DFT results

hexagonal Y2O2S in P-3m1, start: r²SCAN; G0W0 from r²SCAN; smallest vertical gap minus band gap by single-shot GW on r2SCAN orbitals: 0.10 eV
zinc-blende InP in F4̄3m, #216; G0W0 from r²SCAN; smallest vertical gap minus band gap by single-shot GW on r2SCAN orbitals: 0.00 eV